Calculated properties

r2SCAN+rVV10 run on RbScSe₄ [P4/nbm] finished: density = 4.78 g/cc, formation energy ΔEcp relative to the most competing phases = 19 meV per atom, cohesive energy per atom = 3.87 eV per atom
DFT (r2SCAN) run on Ho3Mg2Si2P2 [R-3m] finished: density = 5.48 g/cc, formation energy ΔEcp relative to the most competing phases = 124 meV per atom, DOS at the Fermi level = 0.30 per eV per atom
r2SCAN+rVV10 run on RbCu₄S₃ [Cmcm] finished: density = 4.78 g/cc, formation energy ΔEcp relative to the most competing phases = 37 meV per atom, cohesive energy per atom = 3.82 eV per atom, DOS at the Fermi level = 0.28 per eV per atom [experimental value: RbCu4S3 (tetragonal, P4/mmm): density = 4.975 g/cm³ (X-ray density)]
r2SCAN+rVV10 run on InGaS₂ [I4/mcm] finished: density = 4.54 g/cc, cohesive energy per atom = 3.42 eV per atom
DFT (r2SCAN) run on CsCdF₃ [P6₃/mmc] finished: density = 4.88 g/cc, formation energy ΔEcp relative to the most competing phases = 102 meV per atom, cohesive energy per atom = 3.51 eV per atom [experimental value: CsCdF3 (perovskite (cubic), Pm-3m): density = 5.639 g/cm³ (298 K, X-ray)]
DFT (r2SCAN) run on Nb₄NiSi [P4/mcc] finished: density = 7.96 g/cc, cohesive energy per atom = 6.24 eV per atom, DOS at the Fermi level = 0.86 per eV per atom
r2SCAN+rVV10 run on Li₃Be₂I₇ [C2] finished: density = 4.05 g/cc, formation energy ΔEcp relative to the most competing phases = 45 meV per atom, cohesive energy per atom = 2.86 eV per atom
DFT (r2SCAN) run on KAlSn [P4/nmm] finished: density = 3.41 g/cc, formation energy ΔEcp relative to the most competing phases = 19 meV per atom, cohesive energy per atom = 2.80 eV per atom, DOS at the Fermi level = 0.19 per eV per atom
DFT (PBE) run on Fe₃PtAl₂ [P3̄m1] finished: density = 8.97 g/cc, formation energy ΔEcp relative to the most competing phases = 46 meV per atom, cohesive energy per atom = 4.95 eV per atom, DOS at the Fermi level = 0.99 per eV per atom
DFT (PBE) run on SrZn3 [P63/mmc] finished: density = 5.03 g/cc, formation energy ΔEcp relative to the most competing phases = 51 meV per atom, cohesive energy per atom = 1.42 eV per atom, DOS at the Fermi level = 0.51 per eV per atom
r2SCAN+rVV10 run on Li4AgCl5 [R-3m] finished: density = 3.00 g/cc, formation energy ΔEcp relative to the most competing phases = 11 meV per atom, cohesive energy per atom = 3.45 eV per atom
r2SCAN+rVV10 run on Na₅(CN₂)₂(N₃) [Cm] finished: density = 2.09 g/cc, formation energy ΔEcp relative to the most competing phases = 63 meV per atom, cohesive energy per atom = 4.33 eV per atom
r2SCAN+rVV10 run on Cu₂CdSiTe₄ [Pmm2] finished: density = 5.82 g/cc, formation energy ΔEcp relative to the most competing phases = 49 meV per atom, cohesive energy per atom = 3.22 eV per atom, DOS at the Fermi level = 0.12 per eV per atom [experimental value: Cu2CdSiTe4 (tetragonal, I-42m): density = 5.8811 g/cm³ (calculated from X-ray cell)]
r2SCAN+rVV10 run on K₂SiSb₂ [Ibam] finished: density = 3.28 g/cc, formation energy ΔEcp relative to the most competing phases = 59 meV per atom, cohesive energy per atom = 2.85 eV per atom
DFT (r2SCAN) run on Zr₂Os [P3̄m1] finished: density = 10.89 g/cc, cohesive energy per atom = 6.81 eV per atom, DOS at the Fermi level = 0.601 per eV per atom
DFT (r2SCAN) run on SrMgAsH [P3m1] finished: density = 3.83 g/cc, formation energy ΔEcp relative to the most competing phases = 27 meV per atom
r2SCAN+rVV10 run on δ-NbN finished: density = 8.32 g/cc, cohesive energy per atom = 6.97 eV per atom, DOS at the Fermi level = 0.422 per eV per atom [experimental value: density = 8.47 g/cm³ (fcc), cohesive energy = 7.49 eV per atom (NaCl type)]
DFT (r2SCAN) run on Li₄RuGe [Immm] finished: density = 4.05 g/cc, formation energy ΔEcp relative to the most competing phases = 149 meV per atom, DOS at the Fermi level = 0.34 per eV per atom
DFT (r2SCAN) run on Mg2TiO4 [P4122] finished: density = 3.55 g/cc, formation energy ΔEcp relative to the most competing phases = 5 meV per atom, cohesive energy per atom = 5.94 eV per atom [experimental value: density = 3.52 g/cm³ (tetragonal)]
r2SCAN+rVV10 run on CuSb5S8 [P-1] finished: density = 4.64 g/cc, formation energy ΔEcp relative to the most competing phases = 24 meV per atom, cohesive energy per atom = 3.35 eV per atom
DFT (r2SCAN) run on ZrTiH₂ [Pmmm] finished: density = 5.09 g/cc, cohesive energy per atom = 4.19 eV per atom, DOS at the Fermi level = 0.441 per eV per atom
DFT (r2SCAN) run on HfNbN₂ [P6₃/mmc] finished: density = 11.14 g/cc, formation energy ΔEcp relative to the most competing phases = 126 meV per atom, cohesive energy per atom = 7.09 eV per atom, DOS at the Fermi level = 0.48 per eV per atom
DFT (r2SCAN) run on Re₂BeAlSi₂ [P4mm] finished: density = 10.15 g/cc, cohesive energy per atom = 5.64 eV per atom, DOS at the Fermi level = 0.573 per eV per atom
r2SCAN+rVV10 run on Sr₂CuSbI₂ [R3m] finished: density = 4.89 g/cc, formation energy ΔEcp relative to the most competing phases = 50 meV per atom, cohesive energy per atom = 3.62 eV per atom